First-principles data

| crystal | symmetry | functional | Drude plasma frequency [eV] | r.m.s. Fermi speed [×10⁵ m/s] | bulk resistivity × electron mean free path [×10⁻¹⁶ Ω m²] | minimum plasma frequency [eV] | largest principal plasma frequency [eV] | figure of merit ρλ along the optimal transport axis [×10⁻¹⁶ Ω m²] |
|---|---|---|---|---|---|---|---|---|
| Hf3Zr3CuSb2 | P-62m | r²SCAN | 2.86 | 2.81 | 17.8 | 1.81 | 4.24 | 8.28 |